First-principles data

crystal & symmetry & case & method & atomic volume [Å³ per atom] \\
\hline
LaCeAu2Sb2Bi2 & Pmm2 & 1 + 1 superlattice & MACE-MPA-0 (machine-learned potential) & 27 \\